DFT results

Co2Pd3Fe (Pmm2), -0.5% uniaxial deformation along [001] by AM05 => DOS within ~0.2 eV of E_F 1.004 states/eV per atom, spin polarization ratio near the Fermi energy -72.86 %, maximum spin magnetic moment on a single atom 2.934 μB
MgGa2SnN4 (Pmm2) by r2SCAN0 => computed minimum direct energy gap 3.011 eV
Fe7Pd2 (P-3m1) by EAM (force field) => bulk elastic modulus 183 GPa
MnFe2Si3 (Cmmm) by PBEsol => lattice parameter a 4.787 Å, unit-cell edge length b 8.394 Å, cell parameter along the c axis 3.849 Å, theoretical density 5.388 g/cm3, average nearest-neighbor distance 2.377 Å
CuAlTe2 (copper aluminum telluride) (Ama2) by WC (remark: doubtful: it includes the strain energy of another functional's geometry) => total energy with respect to the I-42d-ordered phase 33.81 meV per atom
ordered Sn0.25Ge0.25Si0.5O2 (Pm) by GW (G0W0@r2SCAN) => computed band-gap energy 4.97 eV
Ca3Al3Sn2NbO14 (P321) by MACE-MPA-0 (machine-learned potential) => E_form -2.70 eV atom⁻¹
ScRuZn5 (P4/mmm), -2.4% (001) biaxial strain by HSE06 => computed band-gap energy 0.00 eV